With r2SCAN+D4, we obtain for Sb$_{6}$SSe$_{3}$Te$_{5}$ in Cm a calculated band gap of 0.3 eV.
Calculations on Fe$_{3}$PdPtNi$_{2}$ in P-1 with HSE03 yield a calculated band gap of 0.0 eV.
With HSE06, we obtain for the (100) surface of GaAlSb2 in Pca21 (15.0 Å film) a calculated band gap of 0.7 eV.
Calculations on the (11-20) surface of AuAg$_{3}$In in R3m (10.4 Å slab) with HSE06 yield a calculated band gap of 0.0 eV.
With HSE06, we obtain for the (100) surface of BaNiAuP in P4/nmm (7.7 Å slab) a calculated band gap of 0.0 eV.
With PBEsol, we obtain for the (100) surface of TiTaMo4 in Cmmm (6.7 Å film) a calculated band gap of 0.0 eV.
With r2SCAN+D4, we obtain for Ga$_{2}$Al$_{3}$O$_{8}$ in C2/m a calculated band gap of 0.0 eV.
With HISS, we obtain for the (100) surface of Fe2Ir in C2/m (12.5 Å film) a calculated band gap of 0.0 eV.
Calculations on Se in Pm-3m with WC yield a calculated band gap of 0.0 eV. Experimentally, Se (hexagonal, P3121) has a band gap of 1.79 eV (polycrystal, 298 K, indirect, from fit to absorption edge, photovoltaic absorption edge).
With HISS, we obtain for the (110) surface of SrCa3Zn2 in P4mm (10.5 Å film) a calculated band gap of 0.0 eV.
With HISS, we obtain for the (010) surface of ordered Cd$_{0.8}$Hg$_{0.2}$S$_{0.8}$Te$_{0.2}$ in Cm (8.4 Å slab) a calculated band gap of 2.6 eV.
With HSE06, we obtain for the (100) surface of LaIrRhSb$_{2}$ in P4/nmm (6.8 Å slab) a calculated band gap of 0.0 eV.
With rev-vdW-DF2, we obtain for a sheet of BaBi2O4 in C2/m (2 layers) a calculated band gap of 2.8 eV.
Calculations on orthorhombic perovskite NaCoF$_{3}$ with HISS (remark: not the ground state) yield a calculated band gap of 6.2 eV.
With HSE06, we obtain for the (110) surface of RbTlS in C2/m (4.2 Å slab) a calculated band gap of 2.5 eV.
With HSE06, we obtain for the (010) surface of CdGePAs in Cc (4.1 Å slab) a calculated band gap of 1.7 eV.